Calculated properties

crystal & case & method & sphere-integrated magnetic moment on the H₂S fragment after 57.99 fs [μ_B] & sphere-integrated magnetic moment on the H₂S fragment after 130.59 fs [μ_B] & sphere-integrated magnetic moment on the H₂S fragment after 185.59 fs [μ_B] & sphere-integrated magnetic moment on the H₂S fragment after 225.19 fs [μ_B] & sphere-integrated magnetic moment on the H₂S fragment after 260.39 fs [μ_B] & sphere-integrated magnetic moment on the H₂S fragment after 297.79 fs [μ_B] \\
\hline
2D MoS₂ (one layer) with added H at 8.6 nm⁻² & recoil ejection of H2S from the surface, kick along the outward normal to the group H2S as a whole, which has 1 S-Mo bond to the surface and whose S lies 0.66 Å below the highest atom, 1.40 nm² cell at 0 K, one trajectory after a recoil of 0.1942 eV & r2SCAN molecular dynamics & 0.00 & 0.00 & 0.00 & 0.00 & 0.00 & 0.00 \\